Computed values

reaction VO(NH2)2(g) + e⁻ → VO(NH2)⁺(g) + NH2⁻(g) + e⁻
functional: r2SCAN-D4//ωB97X-D3(BJ)
remark: not checked against measurements
thermochemical threshold energy at 0 K: 10.93 eV

Au–O bond scission on electron attachment to gas-phase AuO giving Au⁻ and neutral O
functional: B2GP-PLYP-D3(BJ)//ωB97X-D3(BJ)
remark: not checked against measurements; includes a large, rough spin-orbit shift
thermochemical threshold energy at 0 K: -0.09 eV

NH2⁻ + H dissociation channel of electron attachment to an isolated NH3 molecule
functional: CCSD(T)//ωB97X-D3(BJ)
remark: not checked against measurements
thermochemical threshold energy at 0 K: 3.81 eV

gas-phase DEA channel Ga(OAc)3 + e⁻ → Ga(OAc)2⁻ (rearranged) + OAc
functional: ωB97M-V//ωB97X-D3(BJ)
remark: not checked against measurements
thermochemical threshold energy at 0 K: 2.29 eV

electron-induced ion-pair dissociation of gaseous H2S2 into SH⁺ and SH⁻, parent molecule: disulfane
functional: B2GP-PLYP-D3(BJ)//ωB97X-D3(BJ)
remark: not checked against measurements
thermochemical threshold energy at 0 K: 10.67 eV

Fe(CO)2⁻ + Br dissociation channel of electron attachment to an isolated FeBr(CO)2 molecule
functional: PBE0-D3(BJ)//ωB97X-D3(BJ)
remark: not checked against measurements; a ground state's spin is unsure
thermochemical threshold energy at 0 K: 2.67 eV

the gas-phase dissociative electron attachment e⁻ + FeBr2(CO)2 → FeBr(CO)2⁻ + Br
functional: ωB97M-V//ωB97X-D3(BJ)
remark: not checked against measurements; spin-contaminated
thermochemical threshold energy at 0 K: 0.92 eV

gas-phase dissociative electron attachment e⁻ + Li(allyl) → Li⁻ + allyl
functional: ωB97M-V//ωB97X-D3(BJ)
remark: not checked against measurements
thermochemical threshold energy at 0 K: 1.75 eV

CI⁻ + Br dissociation channel of electron attachment to an isolated CBrI molecule
functional: PBE0-D3(BJ)//ωB97X-D3(BJ)
remark: not checked against measurements
thermochemical threshold energy at 0 K: 0.98 eV

the gas-phase dissociative ionization e⁻ + TaCl5(thf) → TaCl4(thf) + Cl⁺ + 2 e⁻, thf: tetrahydrofuran
functional: PBE0-D3(BJ)//ωB97X-D3(BJ)
remark: not checked against measurements
thermochemical threshold energy at 0 K: 16.67 eV

gas-phase dissociative ionization e⁻ + Ru(allyl)Br(CO)2 → Ru(allyl)(CO)2 + Br⁺ + 2 e⁻
functional: B2GP-PLYP-D3(BJ)//ωB97X-D3(BJ)
remark: not checked against measurements
thermochemical threshold energy at 0 K: 14.36 eV

gas-phase dissociative electron attachment e⁻ + ZnH(NEt2) → ZnH⁻ + NEt2
functional: B2GP-PLYP-D3(BJ)//ωB97X-D3(BJ)
remark: not checked against measurements
thermochemical threshold energy at 0 K: 2.38 eV

gas-phase dissociative electron attachment e⁻ + HfCp(OH)2 → Hf(OH)2 + Cp⁻
functional: r2SCAN-D4//ωB97X-D3(BJ)
remark: not checked against measurements
thermochemical threshold energy at 0 K: 2.89 eV

gas-phase ion-pair formation e⁻ + WO(OMe)2 → WO(OMe)⁻ + OCH3⁺ (rearranged) + e⁻
functional: B2GP-PLYP-D3(BJ)//ωB97X-D3(BJ)
remark: not checked against measurements; a ground state's spin is unsure
thermochemical threshold energy at 0 K: 10.88 eV

gas-phase dissociative electron attachment e⁻ + BMe2(OMe) → BMe(OMe) + CH3⁻
functional: ωB97M-V//ωB97X-D3(BJ)
remark: not checked against measurements
thermochemical threshold energy at 0 K: 4.39 eV

the gas-phase dissociative electron attachment e⁻ + WO2S → WOS⁻ + O
functional: CCSD(T)//ωB97X-D3(BJ)
remark: not checked against measurements; a large triples correction
thermochemical threshold energy at 0 K: 4.17 eV

the gas-phase dissociative ionization e⁻ + ScBr2(NH2) → ScBr2 + NH2⁺ + 2 e⁻
functional: ωB97M-V//ωB97X-D3(BJ)
remark: not checked against measurements; unsure, as CCSD(T) disagrees
thermochemical threshold energy at 0 K: 15.37 eV

electron ionization of gaseous ScF with loss of a neutral fluorine atom to leave Sc⁺ + 2e⁻
functional: PBE0-D3(BJ)//ωB97X-D3(BJ)
remark: not checked against measurements
thermochemical threshold energy at 0 K: 12.49 eV

gas-phase dissociative ionization e⁻ + TeEtCl → TeCl⁺ + C2H5 + 2 e⁻
functional: B2GP-PLYP-D3(BJ)//ωB97X-D3(BJ)
remark: not checked against measurements
thermochemical threshold energy at 0 K: 10.96 eV

dissociative electron attachment to gas-phase IrBr(CO)3 yielding Br⁻ and Ir(CO)3
functional: PBE0-D3(BJ)//ωB97X-D3(BJ)
remark: not checked against measurements
thermochemical threshold energy at 0 K: 0.21 eV

gas-phase ion-pair formation e⁻ + Al(SiMe3)Cl2 → AlCl2⁻ + SiMe3⁺ + e⁻
functional: PBE0-D3(BJ)//ωB97X-D3(BJ)
remark: not checked against measurements
thermochemical threshold energy at 0 K: 7.00 eV

gas-phase dissociative electron attachment e⁻ + Hf(NHMe)(OMe)3 → Hf(NHMe)(OMe)2 + OCH3⁻
functional: r2SCAN-D4//ωB97X-D3(BJ)
remark: not checked against measurements
thermochemical threshold energy at 0 K: 3.47 eV

reaction HfCl2(OH)2(g) + e⁻ → HfCl2(OH)⁺(g) + OH⁻(g) + e⁻
functional: PBE0-D3(BJ)//ωB97X-D3(BJ)
remark: not checked against measurements
thermochemical threshold energy at 0 K: 11.33 eV

gas-phase ion-pair formation e⁻ + SiH2(tBu) → SiH(tBu)⁺ + H⁻ + e⁻
functional: ωB97M-V//ωB97X-D3(BJ)
remark: not checked against measurements
thermochemical threshold energy at 0 K: 9.79 eV